DFT results

## clean Ru(0001), surface Ru atom (bonded to 9 Ru, and to Xe of the adsorbate; level with the adsorbate-free surface's top heavy atom) beside reacted XeF2 (split into Xe (on Ru) and 2 × F (on Ru)), adsorbed at an areal density of 0.99/nm²
r2SCAN ΔSCF on r2SCAN+rVV10 geometries results
remark: its lab check passed, but had no case like this; other products may be lower
Ru 3d5/2 core-level binding energy (CLBE, Fermi-level reference, aligned to one measured peak): 279.62 eV
Ru 3d5/2 binding energy shift relative to the substrate peak: -0.37 eV
Ru 3d5/2 initial-state shift vs. the substrate line: -0.33 eV
final-state contribution to the Ru 3d5/2 core-level shift relative to the substrate peak: -0.04 eV

## clean (110) surface of RuAl, surface Ru atom (bonded to H, 6 Al and 4 Ru, and to C of the adsorbate; 0.1 Å above the adsorbate-free surface's top heavy atom; one of 2 alike) beside intact adsorbed MgCp2, adsorbed at an areal density of 1.00/nm²
RPBE ΔSCF on r2SCAN+rVV10 geometries results
remark: its lab check passed, but had no case like this; partly dissociated, with a bond stretched by over 18%; its calibration, in a metal, may not carry over; at best metastable, as a reacted form is lower
Ru 3d5/2 core-level binding energy (CLBE, Fermi-level reference, aligned to one measured peak): 278.73 eV